{"formula": "Cd5S2SeTe2", "sg": "R-3m", "xc": "PET-MAD-S 1.6 (machine-learned potential)", "Hill-averaged shear modulus GH [GPa]": 27.99, "VRH-averaged elastic modulus E [GPa]": 73.09, "elastic stiffness c11 [GPa]": 96.41, "elastic stiffness c12 [GPa]": 44.93, "elastic stiffness c13 [GPa]": 44.91, "elastic stiffness c33 [GPa]": 102.5}
{"formula": "Pt2Pd3Ni3", "sg": "Pmmm", "case": "on the lattice of Fe2Pd3Ni3", "xc": "r²SCAN", "remark": "doubtful", "Hill-averaged shear modulus GH [GPa]": 101.0, "VRH-averaged elastic modulus E [GPa]": 271.6, "Voigt-Reuss-Hill Poisson ratio ν_VRH": 0.344, "speed of sound (longitudinal, polycrystalline) [km s⁻¹]": 5.420, "transverse sound velocity vt of the polycrystalline aggregate [km s⁻¹]": 2.640, "Debye temperature from elastic constants [K]": 378.7}
{"formula": "Sc6ZnTe2", "sg": "#189", "xc": "PET-OMat-S (machine-learned potential)", "Hill-averaged shear modulus GH [GPa]": 35.55, "VRH-averaged elastic modulus E [GPa]": 91.11, "elastic stiffness c11 [GPa]": 114.6, "elastic stiffness c12 [GPa]": 54.06, "elastic stiffness c13 [GPa]": 51.44, "elastic stiffness c33 [GPa]": 88.28}
{"formula": "CrCu4Rh2Pd", "sg": "#115", "xc": "PET-OMat-S (machine-learned potential)", "Hill-averaged shear modulus GH [GPa]": 57.38, "VRH-averaged elastic modulus E [GPa]": 153.6, "elastic stiffness c11 [GPa]": 207.3, "elastic stiffness c12 [GPa]": 146.0, "elastic stiffness c13 [GPa]": 130.4, "elastic stiffness c33 [GPa]": 201.2}